Computed values

According to r2SCAN+rVV10, the (100) surface of RuNiGe₂ (P2₁, No. 4) (4.8 Å film) has a density of states at the Fermi level of 0.405 states/eV per atom.